{"formula": "bare Ge(100) in the p(2×2) buckled-dimer reconstruction", "case": "Pt atom (in C8H13Pt; bonded to 7 C, and to Ge of the surface) of reacted Pt(MeCp)Me3 (split into C8H13Pt (on Ge) and CH3 (on Ge)), surface concentration Γ = 0.78 nm⁻²", "xc": "PBEsol ΔSCF on r2SCAN+rVV10 geometries", "remark": "its lab check passed, but had no case like this; its calibration, in a metal, may not carry over; other products may be lower; less sure for a transition metal in a compound", "binding energy E_b of the platinum 4f7/2 level with respect to the vacuum level of the surface without adsorbates (calibrated to one measured line) [eV]": 77.69}
{"formula": "clean Pt(111) surface", "case": "surface Pt atom (bonded to 9 Pt, and to Ti of the adsorbate; 0.2 Å above the adsorbate-free surface's top heavy atom; one of 2 alike) beside the adsorbed product of the step TiCl3* → TiCl2* + Cl* (earlier: TiCl4 dissociates at its bond to Cl), surface concentration Γ = 0.94 nm⁻²", "xc": "PBEsol ΔSCF on r2SCAN+rVV10 geometries", "remark": "its lab check passed, but had no case like this; the program warned about the relaxation's electronic state; the product may have lower forms", "Pt 4f7/2 BE (vs. E_F, one-point calibration to experiment) [eV]": 71.40, "Pt 4f7/2 core-level shift with respect to the substrate line [eV]": 0.34}